Computed values

One H2O molecule in hydrogen-free silicon oxycarbide glass with 9 atomic percent carbon (simulated as Si42C10O64) was studied in rev-vdW-DF2 on r2SCAN+rVV10 geometries (remark: not checked against measurements; the glass is a bond-switching model; for the intact gas, which may also react with the glass), where its solution energy at the lowest site (from the free gas, negative if bound, median over 5 cells) equals -0.74 eV.